Within DFT-r2SCAN, Dy4Pt4BiSb3 (P-43m) is found to have a net magnetic moment μ of 1.62 μB per atom.